{"formula": "InAlSe₃", "sg": "R3m", "xc": "DFT (LDA)", "elastic tensor component C13 [GPa]": 17.74, "elastic tensor component C33 [GPa]": 43.17, "elastic tensor component C44 [GPa]": 9.39, "Poisson's ratio (Voigt–Reuss–Hill average)": 0.293}
{"formula": "Mg6MnGa2", "sg": "P-62m", "xc": "DFT-PBEsol", "remark": "not the ground state", "elastic tensor component C13 [GPa]": 23.03, "elastic tensor component C33 [GPa]": 79.56, "elastic tensor component C44 [GPa]": 23.59, "maximum site-projected spin moment [Bohr magnetons]": 3.087, "Poisson's ratio (Voigt–Reuss–Hill average)": 0.237, "v_L (polycrystal) [km/s]": 5.095}
{"formula": "CaScSe₂", "sg": "R3̄m", "xc": "DFT-PBEsol", "elastic tensor component C13 [GPa]": 48.48, "elastic tensor component C33 [GPa]": 113.6, "elastic tensor component C44 [GPa]": 59.98, "Poisson's ratio (Voigt–Reuss–Hill average)": 0.236, "v_L (polycrystal) [km/s]": 5.300, "polycrystalline transverse sound velocity [km/s]": 3.117}
{"formula": "CaLa₂Ir", "sg": "R3̄m", "xc": "DFT-r2SCAN", "elastic tensor component C13 [GPa]": 12.16, "elastic tensor component C33 [GPa]": 33.97, "elastic tensor component C44 [GPa]": 6.62, "Poisson's ratio (Voigt–Reuss–Hill average)": 0.311, "v_L (polycrystal) [km/s]": 2.663, "polycrystalline transverse sound velocity [km/s]": 1.393}
{"formula": "Sr₂Cu", "sg": "I4/mmm", "xc": "DFT-PBEsol", "elastic tensor component C13 [GPa]": 10.72, "elastic tensor component C33 [GPa]": 37.69, "elastic tensor component C44 [GPa]": 11.98, "Poisson's ratio (Voigt–Reuss–Hill average)": 0.259, "v_L (polycrystal) [km/s]": 3.091, "polycrystalline transverse sound velocity [km/s]": 1.763}
{"formula": "BeCdSSe", "sg": "P3m1", "xc": "DFT-PBEsol", "elastic tensor component C13 [GPa]": 42.44, "elastic tensor component C33 [GPa]": 161.2, "elastic tensor component C44 [GPa]": 23.48, "Poisson's ratio (Voigt–Reuss–Hill average)": 0.321, "v_L (polycrystal) [km/s]": 4.531, "polycrystalline transverse sound velocity [km/s]": 2.325}
{"formula": "Co₅Cu₂", "sg": "R3̄m", "xc": "DFT-PBEsol", "elastic tensor component C13 [GPa]": 113.0, "elastic tensor component C33 [GPa]": 391.3, "elastic tensor component C44 [GPa]": 81.24, "maximum site-projected spin moment [Bohr magnetons]": 1.642, "Poisson's ratio (Voigt–Reuss–Hill average)": 0.304, "v_L (polycrystal) [km/s]": 6.058}
{"formula": "KLi₂AcBi₂", "sg": "P3̄m1", "xc": "DFT-PBEsol", "elastic tensor component C13 [GPa]": 11.59, "elastic tensor component C33 [GPa]": 24.03, "elastic tensor component C44 [GPa]": 18.46, "Poisson's ratio (Voigt–Reuss–Hill average)": 0.155, "v_L (polycrystal) [km/s]": 2.772, "polycrystalline transverse sound velocity [km/s]": 1.772}